Relaxed structures from a DFT study of N on O's site next to Y on Hf's site in HfZrO4 (Pc); polar orthorhombic phase, Hf and Zr in alternate (001) planes, on the O site with 2 Zr at 2.04 to 2.16 Å and 1 Hf at 2.13 Å

They can include metastable forms, forms that only their symmetry keeps from distorting, and reference structures, such as a clean host or a free molecule. Many lattices were held, and may come from another functional. Learned potentials proposed many of the starting structures, and made any amorphous part.

A supercell with the defect (23 Hf, 1 N, 95 O, 1 Y and 24 Zr atoms), relaxed in r2SCAN:
144
Lattice="-5.2731 -10.1022 5.0861 -5.25 5.0511 -10.1482 5.2808 -5.0511 -10.1641" pbc="T T T"
Zr -0.152 -1.236 -17.753
O -1.405 -4.84 -16.489
O -1.382 0.181 -16.448
O -0.719 -2.225 -15.929
Hf -2.541 -6.179 -15.316
Hf 0.178 -3.91 -15.208
Hf -2.439 -1.171 -15.218
O -3.823 -5.094 -14.001
O -1.182 -5.027 -13.951
O -3.811 -0.179 -13.954
O -1.185 0.173 -13.938
O -2.579 -7.278 -13.478
N -4.069 -7.64 -13.417
O 0.688 -2.917 -13.405
O -4.561 -2.835 -13.404
O -1.905 -2.206 -13.439
Zr -5.409 -6.146 -12.679
Zr -2.765 -3.857 -12.669
Zr 2.518 -3.861 -12.679
Zr -0.126 -1.19 -12.685
Zr -2.768 1.187 -12.673
Zr -2.769 -9.141 -12.592
Zr -0.05 -6.177 -12.612
O -4.051 -10.326 -11.366
O -4.005 -5.245 -11.392
O 1.23 -5.212 -11.378
O -1.381 -4.865 -11.401
O 3.81 -4.941 -11.447
O -4.031 -0.198 -11.394
O -1.389 0.181 -11.403
O -1.359 -9.988 -11.348
O -0.764 -7.292 -10.955
O -5.959 -7.248 -10.89
O -3.339 -2.858 -10.853
O 1.919 -2.841 -10.872
O -5.97 -2.19 -10.872
O -0.716 -2.191 -10.866
O -3.333 2.16 -10.832
O -3.303 -7.995 -10.726
Hf 0.183 -8.941 -10.155
Hf -2.448 -11.328 -10.115
Hf -5.085 -8.92 -10.115
Hf -2.45 -6.248 -10.145
Hf 2.829 -6.238 -10.14
Hf -5.073 -3.864 -10.134
Hf 0.19 -3.843 -10.125
Hf -2.444 -1.166 -10.142
Hf -5.079 1.159 -10.134
O -3.832 -10.319 -8.862
O -1.194 -9.919 -8.875
O -3.819 -5.244 -8.879
O 1.437 -5.24 -8.881
O -6.44 -4.88 -8.88
O -1.184 -4.865 -8.887
O -3.818 -0.213 -8.862
O -6.45 0.165 -8.876
O -1.187 0.188 -8.888
O 4.026 -4.932 -8.816
O -1.931 -12.29 -8.368
O 0.696 -7.912 -8.383
O 3.344 -7.271 -8.37
O -7.162 -2.191 -8.379
O -1.905 -2.186 -8.35
O -4.584 -7.945 -8.302
O -7.191 -7.228 -8.341
O -1.918 -7.206 -8.331
O -4.558 -2.886 -8.327
O 0.76 -2.86 -8.343
O -4.574 2.123 -8.315
Zr -0.138 -11.297 -7.629
Zr -2.778 -8.909 -7.624
Zr 2.474 -8.917 -7.631
Zr -5.404 -6.23 -7.591
Zr -0.136 -6.22 -7.606
Zr -8.046 -3.88 -7.63
Zr -2.773 -3.87 -7.609
Zr 2.515 -3.886 -7.615
Zr -5.419 -1.195 -7.589
Zr -0.138 -1.176 -7.616
Zr -2.782 1.18 -7.6
O 1.201 -10.238 -6.354
O -9.222 -5.316 -6.359
O -4.025 -10.29 -6.323
O -1.409 -9.825 -6.327
O -4.029 -5.234 -6.325
O 1.24 -5.218 -6.331
O -6.647 -4.849 -6.313
O -1.398 -4.835 -6.332
O -4.049 -0.202 -6.298
O -1.406 0.17 -6.336
O -8.609 -2.756 -5.993
O -0.79 -12.199 -5.918
O -3.36 -7.889 -5.788
O 1.886 -7.866 -5.833
O -5.997 -7.248 -5.778
O -0.721 -7.184 -5.777
O -3.373 -2.85 -5.782
O 1.928 -2.845 -5.801
O -0.716 -2.193 -5.79
O -3.377 2.171 -5.77
O -6.028 -2.177 -5.742
Y 0.176 -13.936 -5.059
Hf -2.429 -11.244 -5.103
Hf -5.079 -8.93 -5.08
Hf 0.162 -8.872 -5.082
Hf -7.728 -6.231 -5.077
Hf -2.462 -6.201 -5.078
Hf -5.11 -3.864 -5.081
Hf 0.187 -3.866 -5.073
Hf -2.448 -1.179 -5.068
O -3.823 -10.3 -3.8
O -1.222 -9.878 -3.814
O -3.855 -5.215 -3.807
O -6.49 -4.857 -3.778
O -1.21 -4.845 -3.814
O -3.803 -0.186 -3.775
O -1.185 0.179 -3.812
O -9.107 -5.341 -3.729
O -1.746 -12.362 -3.349
O -4.568 -7.939 -3.278
O -1.953 -7.197 -3.269
O -4.698 -2.862 -3.258
O 0.693 -2.885 -3.258
O -1.963 -2.185 -3.27
O -7.202 -7.229 -3.24
Zr -2.789 -8.901 -2.54
Zr -5.41 -6.264 -2.522
Zr -0.163 -6.212 -2.54
Zr -2.807 -3.867 -2.532
Zr -0.148 -1.185 -2.52
O -4.027 -10.296 -1.264
O -1.432 -4.849 -1.253
O -1.403 -9.887 -1.242
O -4.05 -5.237 -1.25
O -3.404 -2.822 -0.751
O -3.368 -7.897 -0.742
O -6.01 -7.291 -0.726
O -0.724 -2.215 -0.699
Hf -2.448 -11.278 0.007
Hf -5.088 -8.952 -0.007
Hf -2.452 -6.236 0
O -3.841 -10.299 1.242
O -3.826 -5.224 1.255
O -4.573 -7.924 1.745
